Simulation summary

We ran r2SCAN with hybrid band edges on amorphous ScTaO4 on a 4H-SiC substrate (remark: a learned potential made the glass) and found that its hole tunneling barrier is 2.164 eV.